Computed values

hydroxylated (101) face of α-cristobalite SiO₂ with 4.9 OH nm⁻² present as single silanols, band of the C-C stretch of CH3 bonded to C (mixed with the rock of CH3 bonded to C; the higher in wavenumber of 2 such; 2 modes per cell) at the reacting site after the step O-SiMe3* + [AlMe2(OiPr)]2 → O-Al2Me3(OiPr)2* + SiMe4 (earlier: SiMe3(NMe2) binds at O-H and loses NMe2 as HNMe2), 1.6 nm² cell; r2SCAN+rVV10 (remark: such values missed their lab check in r2SCAN+rVV10; the product may have lower forms); harmonic freq. (intensity-weighted avg.): 1163 cm^-1; harmonic wavenumber after deuteration (H → D): 919 cm^-1